{"compound": "Mg3ZnO4", "space_group": "Pm-3m", "system": "Al substituting for Zn, 1 in 4", "method": "GGA-PBEsol", "ΔE_sub [eV]": -1.5}